Q: What does r2SCAN+rVV10 give for a surface W atom (bonded to 10 W, and to 2 C of the adsorbate; 0.2 Å above the adsorbate-free surface's top heavy atom; one of 2 alike) beside intact adsorbed MgCp2 on pristine W(110) (coverage 0.88 per nm²) (remark: partly dissociated, with a bond stretched by over 18%)?
A: The W-W bond length (min) is 2.72 Å, the longest W-W bond distance is 3.23 Å, the shortest surface–adsorbate W–C distance is 2.26 Å and the maximum bond length r_max(W–C_ads) is 2.51 Å.